[HSE06] BaCaZnP2 (No. 36), (100) face, 4.2 Å film: electron affinity χ = 1.38 eV
[LDA] CaTlTeI, 2D form (remark: doubtful): electron affinity χ = 3.96 eV
[r2SCAN+rVV10+SOC] Rb2PdH2 (No. 139), (001) face, 12.7 Å film: electron affinity χ = 0.46 eV
[TASK] Pb4AsI5 (C2/m), (100) surface, 9.6 Å film: electron affinity χ = 3.21 eV
[r2SCAN] Na2UO4 (sodium monouranate) (No. 55), (100) face, 11.4 Å film: electron affinity χ = 4.13 eV
[LDA] wurtzite magnesium sulphide (No. 186), (11-20) face, 6.0 Å film: electron affinity χ = 3.39 eV
[PBEsol] Ta2RuNiSi2 (R3m), (11-20) surface, 4.1 Å film: electron affinity χ = 4.36 eV
[PBEsol] Pb2CdSTe2 (No. 164), (11-20) face, 4.3 Å film: electron affinity χ = 3.85 eV
[HSE06] Fr2ThI6 (P-3m1), (10-10) surface, 14.5 Å film: electron affinity χ = 2.09 eV
[r2SCAN+rVV10] GaNbO4 (gallium niobate) (No. 109), (110) face, 4.6 Å film: electron affinity χ = 4.26 eV
[PBEsol] CdZn4Se3Te2 (No. 44), (010) face, 4.2 Å film: electron affinity χ = 3.47 eV
[PBEsol] RuSbAs (No. 14), (010) face, 16.1 Å film: electron affinity χ = 4.79 eV
[HISS] CdClI, bromine replacing chlorine in a sheet, 1 in 12: electron affinity χ = 3.06 eV
[WC] KGaPo2 (No. 140), (101) face, 8.2 Å film: electron affinity χ = 3.25 eV
[PBEsol] YSeO3F (P21/m), (010) surface, 10.5 Å film: electron affinity χ = 2.98 eV
[r2SCAN+D3(BJ)-ATM+SOC] KGaH2 (No. 63), (001) face, 4.5 Å film: electron affinity χ = 1.61 eV
[HLE16] ordered AlAs0.5Sb0.5 (No. 26), (010) face, 14.4 Å film: electron affinity χ = 4.75 eV
[PBEsol] BeSnSb2, (110) thin film, about 11 Å thick (on the ordered crystal's own axes), with As for the outermost Sb: electron affinity χ = 4.68 eV
[PBEsol+D3] GaO (gallium monoxide) (No. 71), (010) face, 7.9 Å film: electron affinity χ = 3.37 eV
[HSE06] Bi2OSF2 (No. 26), (110) face, 3.4 Å film: electron affinity χ = 3.75 eV
[HISS] ordered WS1.5Te0.5 (No. 8), 2D form, 2 layers (remark: doubtful): electron affinity χ = 5.33 eV
[r2SCAN] Cu2ZrS3, 2D form: electron affinity χ = 4.60 eV
[r2SCAN] AgSbS2 (silver antimony sulfide) (No. 13), (001) face, 10.8 Å film: electron affinity χ = 3.98 eV
[r2SCAN+D3(BJ)] orthorhombic perovskite yttrium scandate, (001) face, 8.1 Å film: electron affinity χ = 1.92 eV